{"compound": "Ti3AuC", "space_group": "P21/m", "method": "DFT (r2SCAN)", "(ρλ)_max (worst transport axis) [×10⁻¹⁶ Ω m²]": 37.0}
{"compound": "AgRu4Zr5", "space_group": "P4/mmm, no. 123", "method": "DFT (r2SCAN)", "(ρλ)_max (worst transport axis) [×10⁻¹⁶ Ω m²]": 46.7}
{"compound": "Au3CuBa2Ge4", "space_group": "P-4m2, no. 115", "method": "DFT (r2SCAN)", "(ρλ)_max (worst transport axis) [×10⁻¹⁶ Ω m²]": 36.9}
{"compound": "Zn8CuTi2", "space_group": "C2/m, no. 12", "method": "DFT (r2SCAN)", "(ρλ)_max (worst transport axis) [×10⁻¹⁶ Ω m²]": 27.2}
{"compound": "Ir7Hf3Si4", "space_group": "C2/m, no. 12", "method": "DFT (r2SCAN)", "(ρλ)_max (worst transport axis) [×10⁻¹⁶ Ω m²]": 31.3}
{"compound": "Al2LaGe2", "space_group": "I4/mmm, no. 139", "method": "DFT (r2SCAN)", "(ρλ)_max (worst transport axis) [×10⁻¹⁶ Ω m²]": 20.8}
{"compound": "TiZrSbAs", "space_group": "P-6m2, no. 187", "method": "DFT (r2SCAN)", "(ρλ)_max (worst transport axis) [×10⁻¹⁶ Ω m²]": 53.1}
{"compound": "InLaBa", "space_group": "P4/nmm, no. 129", "method": "DFT (r2SCAN)", "(ρλ)_max (worst transport axis) [×10⁻¹⁶ Ω m²]": 149, "spin polarisation of the current [%]": 41}
{"compound": "Ru2Sm", "space_group": "P63/mmc, no. 194", "method": "DFT (r2SCAN)", "(ρλ)_max (worst transport axis) [×10⁻¹⁶ Ω m²]": 13.3}
{"compound": "Y2Ga2Sn", "space_group": "Cmmm", "method": "DFT (r2SCAN)", "(ρλ)_max (worst transport axis) [×10⁻¹⁶ Ω m²]": 23.4}
{"compound": "Rh2RuNiLa8", "space_group": "P2/m, no. 10", "method": "DFT (r2SCAN)", "(ρλ)_max (worst transport axis) [×10⁻¹⁶ Ω m²]": 25.5}
{"compound": "ZnZrSi", "space_group": "Pnma, no. 62", "method": "DFT (r2SCAN)", "(ρλ)_max (worst transport axis) [×10⁻¹⁶ Ω m²]": 46.9}
{"compound": "Sc3Pt4Ge4", "space_group": "Immm", "method": "DFT (r2SCAN)", "(ρλ)_max (worst transport axis) [×10⁻¹⁶ Ω m²]": 40.4}
{"compound": "GaNb4B2P", "space_group": "P-6m2, no. 187", "method": "DFT (r2SCAN)", "(ρλ)_max (worst transport axis) [×10⁻¹⁶ Ω m²]": 47.1}
{"compound": "Nb14IrGa", "space_group": "Cmmm", "method": "DFT (r2SCAN)", "(ρλ)_max (worst transport axis) [×10⁻¹⁶ Ω m²]": 14.9}
{"compound": "ZnAuNi", "space_group": "I4mm, no. 107", "method": "DFT (r2SCAN)", "(ρλ)_max (worst transport axis) [×10⁻¹⁶ Ω m²]": 10.4}